(110) ZrGeSi surface (F222), thickness t = 6.6 Å
functional: PBE
vacuum work function: 3.85 eV

(11-20) TiW2 surface (P-3m1), thickness t = 8.9 Å
functional: PBE
vacuum work function: 4.63 eV

TiO, slab model of the (10-11) surface, ~7 Å thick
functional: LDA
vacuum work function: 3.68 eV

AgIn, slab model of the (100) surface, approximately 7 Å thick, indexed in the ordered unit cell, with Sn on the outermost In sites
functional: PBE
vacuum work function: 4.19 eV

(10-10) PdCrSb2 surface (P-3m1), thickness t = 7.1 Å
functional: PBEsol
vacuum work function: 4.74 eV

TlPb, (11-20) film, about 10 Å thick ({110} on the underlying cubic axes), with In for the outermost Pb
functional: PBE
vacuum work function: 3.69 eV

(001) rocksalt ZrC surface, thickness t = 9.4 Å
functional: r2SCAN
vacuum work function: 3.96 eV
expt.: ZrC (Fm-3m): work function 3.8 eV

TaAl, slab model of the (110) surface, thickness ≈ 12 Å, indexed as {100} in the underlying cubic cell, Co substituted for the outermost Al
functional: PBEsol
vacuum work function: 4.17 eV

(11-20) CrMoCN surface (P3m1), thickness t = 7.0 Å
functional: PBE
remark: doubtful
vacuum work function: 4.17 eV

(110) RuNiAl2 surface (P4/mmm), thickness t = 4.2 Å
functional: PBEsol
vacuum work function: 4.85 eV

PtAu (R-3m), (10-10) surface, 4.1 Å film
functional: PBE
vacuum work function: 5.52 eV

(0001) WSn2 surface (P6_222), thickness t = 10.0 Å
functional: r2SCAN
vacuum work function: 4.20 eV